Crystal & Space group & Method & Remark & Calculated electronic band gap [eV] \\
\hline
CuSb$_2$F$_8$ & C2/m & HSE06 & - & 3.56 \\
monoclinic Er(OH)$_{2}$Cl & P2$_{1}$/m & HSE06 & 4f levels left out & 6.25 \\
manganese protactinium molybdenum oxide MnPa$_2$MoO$_8$ & I$\bar{4}$m2 & r2SCAN+U & - & 2.08 \\
UCr$_{2}$Cs$_{2}$Se$_{6}$ & C2/m & HSE06 & - & 1.75 \\
MgTi2O4 & P1 & HSE06 & - & 1.80 \\
Zr2Pt9Cu & P4/mmm & r2SCAN & - & 0.00 \\
Y3Mg3Rh2Au & P-62m & r2SCAN & - & 0.00 \\
Cd$_2$SbP$_2$I & C2/c & r2SCAN+rVV10 & - & 1.60 \\
Cd$_4$Te$_3$S & Pmm2 & HSE06 & - & 1.35 \\
nickel palladium selenide NiPdSe$_3$ & P2$_1$/m & HSE06 & - & 0.00 \\
potassium nickel palladium bromide KNiPdBr$_6$ & C2 & HSE06 & - & 1.35 \\
Ge$_2$Sb$_2$S$_5$ & P$\bar{3}$m1 & HSE06 & - & 0.00 \\